DFT results

formula; system; theory; Hirshfeld atomic charge of Cu [e]; Hirshfeld charge on each N,N'-dimethylacetamidinato ligand [e]; net Hirshfeld spin population at the Cu site; Hirshfeld spin population on each N,N'-dimethylacetamidinato ligand
gaseous Cu(Me-amd)2; name: bis(N,N'-dimethylacetamidinato)copper; ωB97X-D3(BJ); 0.62; -0.31; 0.67; 0.16